Calculated properties

[r²SCAN ΔSCF on r²SCAN+rVV10 geometries] bare monoclinic-phase HfO2 (001) substrate, surface Hf atom (bonded to 5 O, and to 2 Cl of the adsorbate; 0.8 Å below the adsorbate-free surface's top heavy atom) beside intact adsorbed TaCl5, surface concentration Γ = 0.95 nm⁻² (remark: its lab check passed, but had no case like this; the surface is metastable, as it has a lower form; its calibration, in a metal, may not carry over; at best metastable, as a reacted form is lower; less sure for a transition metal in a compound): Hf 4f7/2 binding energy (referenced to the vacuum level of the adsorbate-free surface, calibrated to one measured line) = 22.33 eV